When Cs2PbSe2 [P21/c] is calculated with DD-r²SCANH with spin-orbit coupling, the energy by which the lowest direct gap exceeds the band gap with the DD-r2SCANH functional is 0.02 eV. When the indium aluminum fluoride InAlF₄ [Pnma] is calculated with DD-r²SCANH with spin-orbit coupling, the energy by which the lowest direct gap exceeds the band gap with the DD-r2SCANH functional is 0.53 eV. We ran DD-r²SCANH with spin-orbit coupling on ZnAlTaO5 [Cc] and found that its energy by which the lowest direct gap exceeds the band gap with the DD-r2SCANH functional is 0.15 eV. We ran DD-r²SCANH with spin-orbit coupling on Ag₂₄Br₈OS₇ [P1̄] and found that its energy by which the lowest direct gap exceeds the band gap with the DD-r2SCANH functional is 0.00 eV. We ran DD-r²SCANH with spin-orbit coupling on CdLaPSe [P3m1] and found that its energy by which the lowest direct gap exceeds the band gap with the DD-r2SCANH functional is 0.47 eV. When the beryllium gallium telluride BeGa₂Te₄ [I4̄] is calculated with DD-r²SCANH with spin-orbit coupling, the energy by which the lowest direct gap exceeds the band gap with the DD-r2SCANH functional is 0.31 eV. When Zn2InTaO6 [R3] is calculated with DD-r²SCANH with spin-orbit coupling, the energy by which the lowest direct gap exceeds the band gap with the DD-r2SCANH functional is 0.07 eV. We ran DD-r²SCANH with spin-orbit coupling on ZnSnF6 [R-3] and found that its energy by which the lowest direct gap exceeds the band gap with the DD-r2SCANH functional is 0.00 eV. We ran DD-r²SCANH with spin-orbit coupling on O₉Rb₂Si₄ [P6₃/m] and found that its energy by which the lowest direct gap exceeds the band gap with the DD-r2SCANH functional is 0.37 eV. When defect chalcopyrite CdIn₂Te₄ is calculated with DD-r²SCANH with spin-orbit coupling, the energy by which the lowest direct gap exceeds the band gap with the DD-r2SCANH functional is 0.00 eV. When the mercury cadmium beryllium telluride Hg₃Cd₂Be₅Te₁₀ [I4̄2d] is calculated with DD-r²SCANH with spin-orbit coupling, the energy by which the lowest direct gap exceeds the band gap with the DD-r2SCANH functional is 0.00 eV. We ran DD-r²SCANH with spin-orbit coupling on 2H-MoTe2 [P63/mmc] and found that its energy by which the lowest direct gap exceeds the band gap with the DD-r2SCANH functional is 0.22 eV.